Computed values

LuVS4 (I41/amd) / rSCAN / electron effective mass m*: 0.60 m_0
cubic perovskite barium titanium oxide, +5.4% shear deformation between [110] and [001] / LDA / electron effective mass m*: 0.52 m_0 [experiment: BaTiO3 (P4mm): electron mass = 6.5 m_e (n-type)]
monoclinic CdHgZnTe3 (Cm) / PBEsol (remark: doubtful: the gap is so narrow that the bands may be inverted) / electron effective mass m*: 0.03 m_0
tetragonal Zn2SiO4 (zinc orthosilicate) (I4/mmm) / PBEsol / electron effective mass m*: 0.27 m_0
HfTi3O8 (C222) / PBEsol / electron effective mass m*: 0.66 m_0
rhombohedral ordered Ge1.5Si1.5N4 (R3), uniaxial strain ∥ [0001]: +1.5% / BLYP / electron effective mass m*: 0.36 m_0
Ga5P4As (R3m), +1.6% uniaxial strain along [1-100], other dimensions held / PBEsol / electron effective mass m*: 0.19 m_0
MgZnSe2 (P-4m2), +1% biaxial strain in the (100) plane / PBEsol / electron effective mass m*: 0.13 m_0
demicheleite-(Br) (bismuth thiobromide) (Pnma), (100) biaxial strain, ε = -3% / PBE+D3(BJ) / electron effective mass m*: 0.30 m_0
monoclinic MgZnMo2O8 (P2) / PBE / electron effective mass m*: 1.40 m_0
tetragonal NaLaTi2O6 (sodium lanthanum titanate) (P4/mmm), lattice parameters set to NaLaZr2O6 values / PBE (remark: doubtful) / electron effective mass m*: 0.75 m_0
tetragonal LuNbO4 (lutetium orthoniobate) (P-4m2) / PBE (remark: doubtful) / electron effective mass m*: 0.64 m_0